LaYPt2 (No. 38), (0 1 0) face, 7.6 Å thick layer; r2SCAN; surface formation energy 1.22 J m-2
CaSnN2 (No. 122), neutral tin self-interstitial (Sn_i), 32-atom simulation cell, with respect to the elemental phases; MS0 (remark: doubtful: it includes the strain energy of another functional's geometry); formation energy 5.55 eV
BeCd2SeTe2 (No. 44), (0 1 0) face, 8.5 Å thick layer; r²SCAN+D3(BJ) (remark: doubtful: it includes the strain energy of another functional's geometry); surface formation energy 0.43 J m-2
KHBr2 (No. 140), (1 0 0) face, 7.3 Å thick layer; PBEsol; CBM depth below vacuum 2.21 eV
H2MnAsO5 (No. 15); PBEsol (remark: not the ground state); calculated maximum gap around the Fermi energy 0.693 eV; calculated energy gap between occupied and unoccupied states 0.693 eV
Ca2ZnNBi (No. 11); PBEsol; calculated bandgap 0.00 eV
CrPt2Pd (No. 123), neutral antisite platinum on the chromium sublattice (Pt_Cr), periodic cell with 32 atoms; AM05; density of states within about 0.4 eV of the Fermi energy 1.208 states/eV per atom; spin polarization P close to the Fermi level 46.12 %; M_tot per cell 16.14 μ_B; largest on-site spin moment 2.611 μ_B
Sc2CdSe4 (No. 141), substitutional titanium on the scandium site (Ti_Sc), 1-in-8 replacement; HISS; calculated maximum gap around the Fermi energy 1.827 eV; calculated energy gap between occupied and unoccupied states 1.827 eV; largest on-site spin moment 0.929 μ_B